Simulation summary

La3ZrSb5 (P63/mcm), neutral La vacancy, 36-atom cell by vdW-DF2 -> D(E) averaged from about 0.4 eV below to about 0.4 eV above E<sub>F</sub> 0.463 states/eV per atom
orthorhombic ZrIBr<sub>2</sub> (Ama2, #40), Te substituting for I (TeI), 1/8 substitution by r²SCAN+D3(BJ) (remark: doubtful: the cells may differ in a second way, such as a distortion that only some of them made, so their differences needn't come from the stated change) -> D(E) averaged from about 0.4 eV below to about 0.4 eV above E<sub>F</sub> 0.191 states/eV per atom
hexagonal Hf<sub>2</sub>Al (P6<sub>3</sub>/mmc, #194) by r2SCAN meta-GGA -> D(E) averaged from about 0.4 eV below to about 0.4 eV above E<sub>F</sub> 0.794 states/eV per atom, arithmetic mean of the Voigt and Reuss shear moduli 66.57 GPa, E<sub>VRH</sub> 168.2 GPa, single-crystal elastic constant C11 210.6 GPa, single-crystal elastic constant C12 106.1 GPa, single-crystal elastic constant C13 52.08 GPa
hexagonal RhAl<sub>2</sub> (P-62m, #189), Pd substituting for Rh (PdRh) (site 1 of 2), 11.1% Pd doping by HISS -> D(E) averaged from about 0.4 eV below to about 0.4 eV above E<sub>F</sub> 0.203 states/eV per atom
monoclinic TaMo<sub>3</sub>Ge<sub>4</sub>Si<sub>4</sub> (Pm, #6), As substituting for Si (AsSi) (next to 3 Ge, 3 Mo, 2 Si and 2 Ta), 1/8 substitution by HSE06 hybrid DFT -> D(E) averaged from about 0.4 eV below to about 0.4 eV above E<sub>F</sub> 0.126 states/eV per atom
Mg3Hf2 (R-3m), neutral Mg interstitial, 35-atom cell by r2SCAN meta-GGA -> D(E) averaged from about 0.4 eV below to about 0.4 eV above E<sub>F</sub> 0.607 states/eV per atom
Ti2O3 (Immm), Zr substituting for Ti, 25% Zr by DFT (PBEsol) -> D(E) averaged from about 0.4 eV below to about 0.4 eV above E<sub>F</sub> 0.481 states/eV per atom
tetragonal MgLa<sub>2</sub>Ir<sub>3</sub>Ge<sub>4</sub> (P-4m2, #115), Cd substituting for Mg (CdMg), 1/4 substitution by rev-vdW-DF2 -> D(E) averaged from about 0.4 eV below to about 0.4 eV above E<sub>F</sub> 0.582 states/eV per atom
tetragonal V<sub>3</sub>Te<sub>2</sub> (I4/mmm, #139), neutral Te-site vacancy (v<sub>Te</sub>), 25 atoms per supercell by HSEsol -> D(E) averaged from about 0.4 eV below to about 0.4 eV above E<sub>F</sub> 0.533 states/eV per atom
cubic AmO<sub>2</sub> (Fm-3m, #225), P substituting for O (PO), 1/16 substitution by MS-PBEl (remark: doubtful) -> D(E) averaged from about 0.4 eV below to about 0.4 eV above E<sub>F</sub> 0.851 states/eV per atom, DOS spin polarization near E<sub>F</sub> 99.65 %
trigonal HfTa<sub>3</sub>C<sub>2</sub> (P-3m1, #164) by r²SCAN+SOC -> D(E) averaged from about 0.4 eV below to about 0.4 eV above E<sub>F</sub> 0.467 states/eV per atom
hexagonal Ni<sub>3</sub>In (P6<sub>3</sub>/mmc, #194) by vdW-DF-C09 -> D(E) averaged from about 0.4 eV below to about 0.4 eV above E<sub>F</sub> 1.216 states/eV per atom, DOS spin polarization near E<sub>F</sub> -16.63 %, highest spin magnetic moment among all atomic sites 0.151 Bohr magnetons
rhombohedral Pt<sub>4</sub>Ni<sub>3</sub> (R3, #146), neutral Pt on the Ni site (PtNi), 28 atoms per supercell by r²SCAN+rVV10 -> D(E) averaged from about 0.4 eV below to about 0.4 eV above E<sub>F</sub> 1.028 states/eV per atom, DOS spin polarization near E<sub>F</sub> -49.75 %, total spin moment m<sub>s</sub> of the cell 16.16 Bohr magnetons, highest spin magnetic moment among all atomic sites 1.019 Bohr magnetons
monteponite (CdO), Er substituting for Cd (ErCd), 1/16 substitution by DFT (PBEsol) -> D(E) averaged from about 0.4 eV below to about 0.4 eV above E<sub>F</sub> 0.205 states/eV per atom, DOS spin polarization near E<sub>F</sub> -85.91 %, total spin moment m<sub>s</sub> of the cell 2.797 Bohr magnetons, highest spin magnetic moment among all atomic sites 2.701 Bohr magnetons
trigonal TaB<sub>2</sub> (P-3m1, #164) by HSE06 hybrid DFT -> D(E) averaged from about 0.4 eV below to about 0.4 eV above E<sub>F</sub> 0.292 states/eV per atom
trigonal Ca<sub>3</sub>PdAl<sub>3</sub>Ge<sub>2</sub> (P31m, #157), As substituting for Ge (AsGe), 1/6 substitution by vdW-DF-cx -> D(E) averaged from about 0.4 eV below to about 0.4 eV above E<sub>F</sub> 0.318 states/eV per atom
C38-type MnAlGe, Pb substituting for Ge (PbGe), 1/8 substitution by DFT (PBEsol) -> D(E) averaged from about 0.4 eV below to about 0.4 eV above E<sub>F</sub> 0.533 states/eV per atom, DOS spin polarization near E<sub>F</sub> -36.48 %, total spin moment m<sub>s</sub> of the cell 13.91 Bohr magnetons, highest spin magnetic moment among all atomic sites 1.928 Bohr magnetons
tetragonal Mg<sub>2</sub>Sc<sub>3</sub>Zr (P4/mmm, #123) by HSE06 hybrid DFT -> D(E) averaged from about 0.4 eV below to about 0.4 eV above E<sub>F</sub> 0.719 states/eV per atom, arithmetic mean of the Voigt and Reuss shear moduli 38.60 GPa, E<sub>VRH</sub> 94.61 GPa, single-crystal elastic constant C11 123.2 GPa, single-crystal elastic constant C12 6.70 GPa, single-crystal elastic constant C13 46.45 GPa
RuTiZr₂N₄ (P2₁/m, #11) by DFT (PBEsol) -> D(E) averaged from about 0.4 eV below to about 0.4 eV above E<sub>F</sub> 0.271 states/eV per atom
rhombohedral Ga<sub>5</sub>N<sub>4</sub>P (R3m, #160) by DFT (PBEsol) -> D(E) averaged from about 0.4 eV below to about 0.4 eV above E<sub>F</sub> 0.070 states/eV per atom
orthorhombic CeY<sub>2</sub>Cd<sub>9</sub> (Immm, #71) by r2SCAN meta-GGA -> D(E) averaged from about 0.4 eV below to about 0.4 eV above E<sub>F</sub> 0.428 states/eV per atom, DOS spin polarization near E<sub>F</sub> 26.07 %, highest spin magnetic moment among all atomic sites 1.011 Bohr magnetons
triclinic ordered Sn<sub>0.0625</sub>Ge<sub>0.6875</sub>Si<sub>0.25</sub> (P1, #1) by r2SCAN meta-GGA -> D(E) averaged from about 0.4 eV below to about 0.4 eV above E<sub>F</sub> 0.042 states/eV per atom
orthorhombic Zr<sub>2</sub>ZnSi (Amm2, #38), neutral Si-site vacancy (VSi), 28 atoms per supercell by HISS -> D(E) averaged from about 0.4 eV below to about 0.4 eV above E<sub>F</sub> 0.525 states/eV per atom
delta-HfN, Re substituting for Hf (ReHf), 1/16 substitution by r²SCAN+SOC -> D(E) averaged from about 0.4 eV below to about 0.4 eV above E<sub>F</sub> 0.302 states/eV per atom
monoclinic Sr<sub>3</sub>Ag<sub>8</sub>In<sub>3</sub> (C2/m, #12), neutral In-site vacancy (VIn) (next to 6 Ag and 2 In), 28 atoms per supercell by HSE06 hybrid DFT -> D(E) averaged from about 0.4 eV below to about 0.4 eV above E<sub>F</sub> 0.384 states/eV per atom
Ba2LaHfO6 (C2/m) by MS2 -> D(E) averaged from about 0.4 eV below to about 0.4 eV above E<sub>F</sub> 0.918 states/eV per atom
orthorhombic Ta<sub>8</sub>In<sub>2</sub>SnPbC<sub>4</sub> (Imm2, #44) by DFT (PBEsol) -> D(E) averaged from about 0.4 eV below to about 0.4 eV above E<sub>F</sub> 0.445 states/eV per atom, E<sub>mix</sub> (ref. Ta<sub>4</sub>InSnC<sub>2</sub> and Ta<sub>4</sub>InPbC<sub>2</sub>, both P-6m2) 1.551 meV per atom
rhombohedral NiAgAl<sub>3</sub> (R3m, #160) by HSE06 hybrid DFT -> D(E) averaged from about 0.4 eV below to about 0.4 eV above E<sub>F</sub> 0.353 states/eV per atom
orthorhombic V<sub>3</sub>Ru<sub>5</sub> (Pbam, #55) by r2SCAN meta-GGA -> D(E) averaged from about 0.4 eV below to about 0.4 eV above E<sub>F</sub> 0.520 states/eV per atom
tetragonal TaPd<sub>9</sub>Ga<sub>2</sub> (P4/mmm, #123), neutral Ga on the Ta site (GaTa), 48 atoms per supercell by r2SCAN meta-GGA -> D(E) averaged from about 0.4 eV below to about 0.4 eV above E<sub>F</sub> 0.462 states/eV per atom
tetragonal CuMn<sub>2</sub>Se<sub>4</sub> (I4<sub>1</sub>/amd, #141), Pt substituting for Mn (PtMn), 1/8 substitution by r2SCAN meta-GGA -> D(E) averaged from about 0.4 eV below to about 0.4 eV above E<sub>F</sub> 0.370 states/eV per atom, DOS spin polarization near E<sub>F</sub> 87.17 %, total spin moment m<sub>s</sub> of the cell 25.01 Bohr magnetons, highest spin magnetic moment among all atomic sites 3.918 Bohr magnetons
trigonal LiMn<sub>3</sub>S<sub>4</sub>F<sub>2</sub> (P-3m1, #164), Sn substituting for Mn (SnMn) (next to 3 F and 3 S), 1/9 substitution by r²SCAN+rVV10 -> D(E) averaged from about 0.4 eV below to about 0.4 eV above E<sub>F</sub> 0.236 states/eV per atom, DOS spin polarization near E<sub>F</sub> 66.83 %, total spin moment m<sub>s</sub> of the cell 33 Bohr magnetons, highest spin magnetic moment among all atomic sites 4.401 Bohr magnetons